{"compound": "non-crystalline In-Zn oxide of metal composition In:Zn = 1:2", "system": "Zn atom (bonded to 4 O; 3.37 Å from the defect) at an O vacancy holding one H (charge -1; as H on metal; the missing O was bonded to 2 In and 2 Zn; nearest metals Zn at 1.9 Å, In at 2.1 Å, In at 2.3 Å, Zn at 2.7 Å and Zn at 3.2 Å)", "method": "r²SCAN", "remark": "such values missed their lab check; a learned potential made the glass; it may ionize in a larger cell; metals trap two of the electrons, and in HSE06 such forms are almost never as stable as charge +1", "⁶⁷Zn quadrupolar coupling constant C_Q [MHz]": 18.7, "quadrupolar asymmetry": 0.41}